With transition-state theory on r2SCAN+rVV10 (no better than guessing on published processes), we obtain for the initial uptake of tricarbonyl(trimethylenemethane)ruthenium after the inhibitor C6H6 (100 Pa; a full layer wherever it stays) on bare Ru(0001) versus methylated amorphous SiO2 (a model of SiOCH), with 2.8 Si-CH3 and 1.4 OH per nm² (precursor at 10 Pa) (remark: this method missed its lab check on sticking probabilities; first steps on ideal surfaces, not a film's selectivity; one patch of a glass that a learned potential made; the slab may have a lower form; this approach missed its lab check on selectivity; uptake on Ru(0001) is rough; uptake on SiOCH may be too low) a log10[uptake rate on Ru(0001) / uptake rate on SiOCH] at 150 °C of -4.7.